First-principles data

Crystal & Space group & Method & Result \\
\hline
Ta3CSb & Cmcm & r2SCAN meta-GGA & elastic constant C$_{11}$ 265 GPa; elastic constant C$_{12}$ 118 GPa; elastic constant C$_{13}$ 140 GPa; elastic constant C$_{22}$ 193 GPa; elastic constant C$_{23}$ 186 GPa; elastic constant C$_{33}$ 399 GPa \\
Ru$_{2}$CrGe & P4/mmm & r2SCAN meta-GGA & average volume of ruthenium atoms by Bader partitioning 15.9 Å3; average volume of chromium atoms by Bader partitioning 9.5 Å3; average volume of germanium atoms by Bader partitioning 12.3 Å3 \\
CsKThBr$_{6}$ & P$\bar{3}$1c & r2SCAN+rVV10 & volume per atom 43.8 Å³ per atom \\
La2NiBi & Pnma & r2SCAN+rVV10 & La 5d projected DOS at the Fermi level (states/eV per La atom) 0.26; La 4f projected DOS at the Fermi level (states/eV per La atom) 0.025; Ni 3d projected DOS at the Fermi level (states/eV per Ni atom) 0.12; Bi 6s projected DOS at the Fermi level (states/eV per Bi atom) 0.004; Bi 6p projected DOS at the Fermi level (states/eV per Bi atom) 0.051 \\
Ti$_{2}$VMo & Fm$\bar{3}$m & r2SCAN meta-GGA & ΔH$_{f}$ -0.05 eV atom⁻¹ \\
Na4Pm3SmS8 & R-3m & r2SCAN meta-GGA & DOS effective mass m$_{d}$* of the conduction band 1.2 m0; effective density of states in the conduction band at 300 K 3.2e+19 cm^-3; energy difference between the first and second conduction bands 0.01 eV; effective hole mass 1.4 m0; DOS effective mass m*$_{DOS}$ (holes) 4.6 m0; N$_{v}$ at 300 K 2.5e+20 cm^-3 \\
LaZnGaAl$_{2}$ & I$\bar{4}$m2 & r2SCAN meta-GGA & ΔH$_{f}$ -0.48 eV atom⁻¹ \\
RbNa2Cu3As2 & R-3m & r2SCAN meta-GGA & magnitude of the Na quadrupole coupling constant 2.37 MHz; frequency of the uppermost Na NQR line 1.19 MHz; electric field gradient V$_{zz}$ at Cu -7.73 ×10²¹ V/m²; asymmetry parameter of the electric field gradient at Cu 0.07; magnitude of the Cu quadrupole coupling constant 41.1 MHz; frequency of the uppermost Cu NQR line 20.6 MHz \\
Ti$_{3}$VS$_{6}$ & R$\bar{3}$ & r2SCAN meta-GGA & Ti–S nearest-neighbor distance 2.43 angstrom; V–S nearest-neighbor distance 2.45 angstrom \\
MgHg & Pm-3m & r2SCAN meta-GGA & free-carrier plasma frequency 9.70 eV; RMS Fermi velocity 15.3 ×10⁵ m/s; resistivity–mean free path product (ρλ) 8.24 ×10⁻¹⁶ Ω m² \\
CuMnS$_{2}$ & P$\bar{4}$m2 & r2SCAN meta-GGA & density of states at the Fermi level 0.42 per eV per atom \\
CuGeON & Pmc21 & r2SCAN meta-GGA & oxygen 2p occupation number per atom 5.0; band center ε_2p − E$_{VBM}$ of occupied O states -4.93 eV; nitrogen 2p occupation number per atom 4.5; band center ε_2p − E$_{VBM}$ of occupied N states -5.42 eV \\